DFT results

Compound  Space group  Case  Method  Remark  Formation energy [eV/atom]  experimental value
SnSi2Ge3  C2221  -  mBEEF  -  0.1  -
CsBF4 (cesium fluoborate)  Pnma, no. 62  -  DFT (LDA)  doubtful: it includes the strain energy of another functional's geometry  -3.2  formation enthalpy = -1887.8 kJ/mol (298 K)
VMn2Ga  Fm-3m  -  DFT-PBEsol  doubtful  -0.3  -
Hf2TiTe6  R-3  sheet, 1 layer  r2SCAN+D3(BJ)-ATM+SOC  doubtful: it includes the strain energy of another functional's geometry  -0.8  -
In5NiPd4  P4/mmm, no. 123  -  r2SCAN+rVV10  -  -0.5  -
CdMgSe3Zn  P3m1, no. 156  -  PET-OMAD-S (machine-learned potential)  -  -0.8  -
GeOSr3  Pnma, no. 62  -  BEEF-vdW  doubtful: it includes the strain energy of another functional's geometry  -1.5  -
Ag2Cd3Pd4  Immm, no. 71  -  MACE-MPA-0 (machine-learned potential)  -  -0.2  -